Computed values

With HSE06@PBE, we obtain for the (0 1 0) surface of monoclinic ZnSiPAs (Cc) (d_slab = 11.6 Å) a calculated band gap Eg of 1.44 eV.
Calculations on the (010) surface of Al3InN4 (Cm) (8.0 Å film) with SCAN yield an ionization energy of 5.57 eV.
With LDA, we obtain for the (100) surface of TiMo (Cmmm) (7.9 Å film) an E_vac − EF of 3.26 eV.
With HSE06@PBE, we obtain for a 2D form of rhombohedral AsSbI6 (R3) (1L) a calculated band gap Eg of 2.69 eV.
Calculations on the (0 0 1) surface of scheelite HfGeO4 (d_slab = 5.2 Å) with PBE yield an electron affinity χ of 4.16 eV.
Calculations on orthorhombic Cs2AgAuO2 (Fmmm) with PBE+D3(BJ) yield a volume of 27.0 Å³/atom.
With HSE06@PBE, we obtain for rhombohedral NaKCl2 (R-3m) a calculated max. energy gap near EF of 6.225 eV and a calculated E_LUMO − E_HOMO of 6.225 eV.
With PBE, we obtain for the (1 1 0) surface of B2 YCu (d_slab = 4.8 Å) an electronic density of states near the Fermi level (within about 0.2 eV) of 1.154 states/eV per atom.
With LDA, we obtain for a neutral vacant Mo site in a sheet of MoS2 (with +1.2% equibiaxial in-plane strain applied to a 36-atom cell) an ionization energy of 5.87 eV.
Calculations on a 2D form of 4H-SnS2 (4L) with PBE+D3 (remark: doubtful) yield an electron affinity χ of 5.39 eV. Experimentally, SnS2 (P-3m1) has an electron affinity of 4.16 eV (single crystal, 300 K, slight surface contamination, possible band bending, XPS and IPES).
Calculations on the (10-10) surface of rhombohedral Ti2CO (R-3m) (d_slab = 3.5 Å) with PBE yield an E_vac − EF of 2.65 eV.
Calculations on the (0 0 1) surface of monoclinic Na3HF2 (C2/m) (d_slab = 19.0 Å) with HSE06@PBE yield an electron affinity χ of 0.71 eV.